- orthorhombic MgNiIn(100) surface (space group Pnma), 12.8 Å film: r²SCAN surface energy 1.20 J/m2
- tetragonal Sc5SbTe4(100) surface (space group I4/m), 9.2 Å film: LDA (remark: doubtful: it includes the strain energy of another functional's geometry) surface energy 0.77 J/m2